When the (11-20) surface of SnSi3CGe3 (R3m) (7.6 Å film) is calculated with GGA-PBEsol, the workfunction is 4.69 eV.
We ran r2SCAN+D3(BJ)-ATM on a substitutional Mg impurity at the Sc site (site 2 of 2) in In3Sc2Y3N8 (Cm) (1 in every 4 substituted) and found that its ΔE_sub is 3.86 eV.